DFT results

| Formula | Theory | Remark | Site-exchange rate per path with a top-layer atom, 25 °C [s⁻¹] | Site-exchange rate per path with a top-layer atom, 100 °C [s⁻¹] | Site-exchange rate per path with a top-layer atom, 250 °C [s⁻¹] | Site-exchange rate per path with a top-layer atom, 400 °C [s⁻¹] |
|---|---|---|---|---|---|---|
| a single Ir adatom on Cu(100) | transition-state theory on PBEsol with r2SCAN+rVV10's prefactor | the same calculation in r2SCAN+rVV10 missed its lab check on barriers; the prefactor is assumed, and may be tenfold off | 11 | 2200 | 920000 | 2.6e+07 |